{"formula": "C on Si's site with added H near the interface of nitrided SiO2 on the polar faces of 4H-SiC", "case": "0.7 Å deep on the 4H-SiC side of interface 1, nitrided SiO2/Si-face 4H-SiC(0001)", "xc": "HSE06", "remark": "one site in one model; the passivant doesn't stay bonded at the defect; not checked against measurements", "energy gained by moving H from an interstitial site 4.9 Å into 4H-SiC to the bound site, EF at the valence-band edge of 4H-SiC [eV]": 2.42, "H trapping energy relative to the H interstitial 4.9 Å into 4H-SiC (positive = bound), EF at the gap center of 4H-SiC [eV]": 2.82}